Computed values

Within r2SCAN+rVV10, Ti-doped tetragonal ZrO$_2$ (P42/nmc) with 12.5% of the cation sites substituted (ε$_{xx}$ = ε$_{yy}$ = 0% referred to the polar phase's (111) plane, this phase's own lowest-energy orientation, one SQS realization, Zr$_{28}$Ti$_4$O$_{64}$) is found to have an average Bader charge of Zr of 2.69 e and an average Bader charge of O of -1.32 e.
Zr-doped zinc-blende ZnO (4.17% of cation sites) with 4.17% compensating cation vacancies (cell and ions relaxed to zero stress, single Zn$_{44}$Zr$_2$O$_{48}$ SQS cell) was studied in r2SCAN+rVV10, where its average Bader charge of Zr equals 2.58 e, its average Bader charge of Zn equals 1.28 e and its average Bader charge of O equals -1.28 e.